DFT results

Within LDA, Ga2LiGe in P4/mmm is found to have a near-Fermi-level density of states (DOS, window half-width ≈ 0.2 eV) of 0.302 states/eV per atom.
MoHf2SiC4 in P3m1 was studied in r2SCAN+SOC, where its near-Fermi-level density of states (DOS, window half-width ≈ 0.2 eV) equals 0.273 states/eV per atom.
InCuPt2 in Pmmm was studied in HISS+SOC, where its near-Fermi-level density of states (DOS, window half-width ≈ 0.2 eV) equals 0.206 states/eV per atom and its average vF equals 11.01 10⁵ m/s.
Within r²SCAN, MnTi4Hf in C2/m (-3.6% biaxial strain in the (001) plane, other dimensions held) is found to have a near-Fermi-level density of states (DOS, window half-width ≈ 0.2 eV) of 0.720 states/eV per atom, a total energy per atom referenced to zero strain of 46.15 meV atom⁻¹ and an average of the two in-plane principal stresses (tension taken as positive) of -13.34 GPa.
Within r²SCAN, AlNi2Pd in P4/mmm (at 5 GPa) is found to have a near-Fermi-level density of states (DOS, window half-width ≈ 0.2 eV) of 0.593 states/eV per atom, an average vF of 3.314 10⁵ m/s, a spin polarisation of the electronic states near the Fermi level of -64.79 % and a maximum atom-resolved spin moment of 0.436 μ_B.
Within HSEsol, MoWTaNb in Pmmm is found to have a near-Fermi-level density of states (DOS, window half-width ≈ 0.2 eV) of 0.597 states/eV per atom and an average vF of 7.343 10⁵ m/s.
Nb2TaTiC2 in P3m1 was studied in r2SCAN+rVV10, where its near-Fermi-level density of states (DOS, window half-width ≈ 0.2 eV) equals 0.612 states/eV per atom.
Ca2DyS3 in P-3m1 was studied in GGA-PBEsol, where its near-Fermi-level density of states (DOS, window half-width ≈ 0.2 eV) equals 1.123 states/eV per atom, its spin polarisation of the electronic states near the Fermi level equals -85.09 % and its maximum atom-resolved spin moment equals 4.505 μ_B.
Within GGA-PBEsol, InCoIrSc in F-43m is found to have a near-Fermi-level density of states (DOS, window half-width ≈ 0.2 eV) of 0.391 states/eV per atom, an average vF of 3.004 10⁵ m/s, an arithmetic mean of the Voigt and Reuss shear moduli of 74.75 GPa, a VRH-averaged elastic modulus E of 195.8 GPa, a C11 of 237.9 GPa and a C12 of 138.2 GPa.
Zn5Pb in R32 was studied in GGA-PBEsol, where its near-Fermi-level density of states (DOS, window half-width ≈ 0.2 eV) equals 0.259 states/eV per atom, its C11 equals 76.28 GPa, its C12 equals 79.05 GPa, its C13 equals 45.98 GPa, its C33 equals 60.47 GPa and its C44 equals 9.78 GPa.
Within GGA-PBEsol, VMo in Cmmm (on the lattice of VAl) is found to have a near-Fermi-level density of states (DOS, window half-width ≈ 0.2 eV) of 0.950 states/eV per atom and an average vF of 4.983 10⁵ m/s.
Within LDA, NiIr2W in I4/mmm is found to have a near-Fermi-level density of states (DOS, window half-width ≈ 0.2 eV) of 0.870 states/eV per atom and an average vF of 3.651 10⁵ m/s.
NiAs-type TiS (-2.4% biaxial strain in the (10-10) plane, other dimensions held) was studied in GGA-PBEsol (remark: doubtful: the average over energy may be far from the value at the Fermi level itself, and can even change the other way), where its near-Fermi-level density of states (DOS, window half-width ≈ 0.2 eV) equals 0.540 states/eV per atom.
Zr2TiN in Immm was studied in LAK, where its near-Fermi-level density of states (DOS, window half-width ≈ 0.2 eV) equals 0.550 states/eV per atom and its average vF equals 3.399 10⁵ m/s.
Within SCAN, La3Zn2Sn in P4/mmm is found to have a near-Fermi-level density of states (DOS, window half-width ≈ 0.2 eV) of 0.852 states/eV per atom.
beta-MoB (+1.6% biaxial strain in the (001) plane, other dimensions held) was studied in HSE, where its near-Fermi-level density of states (DOS, window half-width ≈ 0.2 eV) equals 0.364 states/eV per atom, its average vF equals 7.135 10⁵ m/s, its total energy per atom referenced to zero strain equals 12.75 meV atom⁻¹ and its average of the two in-plane principal stresses (tension taken as positive) equals 12.04 GPa.